crystal; symmetry; theory; net moment [μB per atom]
ScGeTe₄; Cmc2₁, No. 36; r²SCAN+rVV10; 0.0